Calculated properties

r2SCAN meta-GGA predicts that RbSiH2 (space group C2) (+2% biaxial strain in the (100) plane, other dimensions held) (remark: without LO-TO splitting) has a maximum zone-center phonon frequency (no LO-TO splitting) of 1930 cm⁻¹.
r2SCAN meta-GGA predicts that CaLa2SnO (space group P4/mmm) has a calculated band-gap energy of 0.00 eV.
r2SCAN meta-GGA predicts that Rh3Lu2Ge (space group R-3m) has a product of resistivity and electron mean free path along the c direction of 7.330 10⁻¹⁶ Ω m².
HSE06+BSE predicts that ordered In0.5GaAl0.5O3 (space group R-3) (+0.75% (0001) biaxial strain) has an index of refraction at 589 nm (excitons included) of 1.999.
MACE-MPA-0 (machine-learned potential) predicts that Al3Pt2Mo2Ti (space group P4mm) has a softest optical mode frequency at q = 0 (negative if unstable) of 56.50 cm⁻¹.
HISS gives TiNbSi4 (space group C2/m) (remark: without LO-TO splitting) a maximum zone-center phonon frequency (no LO-TO splitting) of 368 cm⁻¹.
GGA-PBEsol gives Ir5Ni (space group P-6m2) a resistivity–mean free path product in the basal plane of 5.116 10⁻¹⁶ Ω m², a product of resistivity and electron mean free path along the c direction of 7.165 10⁻¹⁶ Ω m², a Voigt-Reuss-Hill Poisson ratio ν_VRH of 0.316, a v_L (polycrystal) of 5.160 km s⁻¹, a polycrystalline transverse sound velocity of 2.674 km s⁻¹ and a Debye temperature from elastic constants of 373.4 K.
r2SCAN meta-GGA predicts that Ca2Pd3Si (space group R-3m) (+2% biaxial strain in the (11-20) plane) has a softest optical mode frequency at q = 0 (negative if unstable) of 79.61 cm⁻¹.
TASK gives MgBeSi2P4 (space group I-4) a calculated band-gap energy of 2.02 eV.
PBEsol+DMFT gives CoTa4P (space group I422) a maximum long-time d-shell magnetic moment in the paramagnetic phase of 0.121 Bohr magnetons, a highest instantaneous on-site magnetic moment of the d electrons of 1.461 Bohr magnetons and a quasiparticle mass enhancement factor m*/m_b of 1.085.
GGA-PBEsol predicts that MgSr5O6 (space group C2/m) (+2% (100) biaxial strain) has a softest optical mode frequency at q = 0 (negative if unstable) of -107.7 cm⁻¹, a ⟨ε_∞⟩ of 3.886 and a mean long-wavelength refractive index of 1.971.
r2SCAN meta-GGA predicts that AuPt2Hf (space group I4/mmm) has a calculated band-gap energy of 0.00 eV.
GGA-PBEsol gives KLiCdO2 (space group P3m1) a hole eff. mass (directional harmonic avg.) of 0.930 m_0, a modulus of rigidity (Hill average) of 32.86 GPa, a polycrystalline Young's modulus (Hill) of 84.06 GPa, a C11 of 100.4 GPa and a C12 of 39.02 GPa.
r2SCAN meta-GGA gives HfCoNiSi3 (space group R3m) (+1% biaxial strain in the (0001) plane) a V/N of 14.6 Å³/atom.
DFT-LDA predicts that TiPdPb (space group F-43m) (on the lattice of TiPdSn) has a calculated band-gap energy of 0.44 eV.
PET-OMat-S (machine-learned potential) gives Y2PdAg (space group Amm2) a modulus of rigidity (Hill average) of 21.97 GPa, a polycrystalline Young's modulus (Hill) of 59.91 GPa, a Voigt-Reuss-Hill Poisson ratio ν_VRH of 0.363, a v_L (polycrystal) of 3.865 km s⁻¹, a polycrystalline transverse sound velocity of 1.790 km s⁻¹ and a Debye temperature from elastic constants of 208.8 K.
HSE06 hybrid DFT gives Li2AgPS4 (space group I-42m) a calculated band-gap energy of 3.29 eV.
rVV10 gives Sn3S5Te (space group P31m) (remark: doubtful) a hole eff. mass (directional harmonic avg.) of 0.775 m_0.
MACE-MPA-0 (machine-learned potential) predicts that Ni4Ru3Co (space group P4/mmm) has a C44 of 154.7 GPa, a Voigt-Reuss-Hill Poisson ratio ν_VRH of 0.300, a v_L (polycrystal) of 6.240 km s⁻¹, a polycrystalline transverse sound velocity of 3.334 km s⁻¹ and a Debye temperature from elastic constants of 482.0 K.
PBEsol+D3 predicts that CdSrCs2Cl6 (space group Fm-3m) (-1.6% (110) biaxial strain) has a calculated minimum direct band gap of 4.369 eV.
GGA-PBEsol gives ordered RuGa0.5Al0.5 (space group Fm-3m) a C44 of 135.4 GPa, a Voigt-Reuss-Hill Poisson ratio ν_VRH of 0.289, a v_L (polycrystal) of 6.327 km s⁻¹, a polycrystalline transverse sound velocity of 3.447 km s⁻¹ and a Debye temperature from elastic constants of 483.5 K.
rSCAN predicts that Ni2LaPC (space group Cmcm) (remark: doubtful: it includes the strain energy of another functional's geometry) has a formation energy from the elements of -0.50 eV per atom.
GGA-PBEsol gives lead hafnate (space group R3m) a modulus of rigidity (Hill average) of 68.82 GPa, a polycrystalline Young's modulus (Hill) of 178.5 GPa, a C11 of 262.7 GPa, a C12 of 108.7 GPa and a C13 of 94.27 GPa.
r²SCAN+D3(BJ) gives PtHfSe3Te (space group P3m1) a formation energy from the elements of -0.97 eV per atom.